Calculated properties

According to r²SCAN, the fluorite-type CoSi$_2$(111)/Cl (8.2 nm⁻²)/CoSi$_2$(111) junction with both leads Si-terminated (bottom-to-top order, close-packed directions parallel, both leads aligned) (remark: an idealized interface; a lead's crystal is distorted beside the interface; a lower structure may exist) has a net Bader charge of the Cl normalized to interface area of -6.3 e/nm².